Computed values

Calculations on a surface Ta atom (bonded to 10 Ta, and to O of the adsorbate; 0.1 Å above the adsorbate-free surface's top heavy atom; one of 3 alike) beside reacted N2O (split into N2 (on Ta) and O (on Ta)) on pristine tantalum (110) substrate (0.81 nm⁻² coverage) with r2SCAN ΔSCF on r2SCAN+rVV10 geometries (remark: other products may be lower) yield a core-level Ta 4f7/2 binding energy (from the Fermi level, calibrated to one measured line) of 22.36 eV, a core-level Ta 4f7/2 binding-energy shift (relative to the substrate's own line) of 0.79 eV, an initial-state part of the Ta 4f7/2 shift (relative to the substrate's own line) of 0.83 eV and a final-state (screening) part of the Ta 4f7/2 shift (relative to the substrate's own line) of -0.04 eV.
With r2SCAN ΔSCF on r2SCAN+rVV10 geometries, we obtain for a Ta atom (in Cl3Ta; bonded to 3 Cl, and to 3 N of the surface) of the adsorbed product of the step N-TaCl4* + H → N-TaCl3* + HCl (earlier: TaCl5 binds at N-H and loses Cl as HCl) on θ-TaN(0001), with a full layer of NH in the places of the next N (1.12 nm⁻² coverage) (remark: its lab check passed, but had no case like this; an idealized termination; the program warned about the relaxation's electronic state; the slab is probably too thin, so it may be 0.4 eV off; its calibration, in a metal, may not carry over; the product may have lower forms; less sure for a transition metal in a compound) a core-level Ta 4f7/2 binding energy (from the Fermi level, calibrated to one measured line) of 24.47 eV.